At the r2SCAN+U level, Ba₂SnVO₆ in I4/mmm, tetragonal shows a mean electron mass of 4.00 electron masses.

According to r2SCAN+rVV10, ZrCl4 in Pca21 has a mean electron mass of 4.90 electron masses.

According to r2SCAN+rVV10, KSnS₄ in P2₁/c, monoclinic has a mean electron mass of 1.90 electron masses.

According to r2SCAN, FeS₂ in C2/m, monoclinic has a mean electron mass of 1.30 electron masses.

According to r2SCAN, Sr₂Cu₂US₅ in C2/m, monoclinic has a mean electron mass of 3.70 electron masses.

According to r2SCAN, NbB₅O₁₀ in P2₁/c, monoclinic has a mean electron mass of 7.90 electron masses.

According to r2SCAN+U, ZnMn2(PO4)2 in C2/c has a mean electron mass of 0.48 electron masses.

According to r2SCAN, Li6NBr2Cl in I4/m has a mean electron mass of 0.39 electron masses.

According to r2SCAN+rVV10, CsCd₂ScBr₈ in C2/m, monoclinic has a mean electron mass of 1.40 electron masses.

According to r2SCAN+U, Sr₂UZrO₆ in P2₁/c, monoclinic has a mean electron mass of 2.30 electron masses.

According to r2SCAN, Ca₂BiNbO₆ in Cmc2₁, orthorhombic has a mean electron mass of 0.95 electron masses.

According to r2SCAN, Y2Be2SiO7 in P-421m has a mean electron mass of 0.78 electron masses.

At the r2SCAN+rVV10 level, K(H₂SeO₃)(HSeO₃) in P2₁/c, monoclinic shows a mean electron mass of 2.80 electron masses.

According to r2SCAN+rVV10, ErI₃ in C2/m, monoclinic has a mean electron mass of 0.78 electron masses.

According to r2SCAN+rVV10, W2MoSe4S2 in P3m1 has a mean electron mass of 0.62 electron masses.

According to r2SCAN+rVV10, NbPOCl₈ in Pnma, orthorhombic has a mean electron mass of 31.00 electron masses.

According to r2SCAN+rVV10, C26H36N2O2 in P-1 has a mean electron mass of 7.20 electron masses.

According to r2SCAN, PbPuF₆ in R3̄m, rhombohedral has a mean electron mass of 18.00 electron masses.

At the r2SCAN+rVV10 level, C₁₇H₁₅N₂O₂ in Cc, monoclinic shows a mean electron mass of 24.00 electron masses.

At the r2SCAN+U+rVV10 level, Ag₂FeBr₄ in I4̄2m, tetragonal shows a mean electron mass of 0.55 electron masses.

At the r2SCAN+rVV10 level, GdPuH2I4 in P-6m2 shows a mean electron mass of 9.40 electron masses.

According to r2SCAN+U, CoGeTeO₆ in P3̄1c, trigonal has a mean electron mass of 0.36 electron masses.

According to r2SCAN+rVV10, CH₈BN in Pnma, orthorhombic has a mean electron mass of 0.81 electron masses.

According to r2SCAN+U, Ni(NO₃)₂ in R3̄, rhombohedral has a mean electron mass of 26.00 electron masses.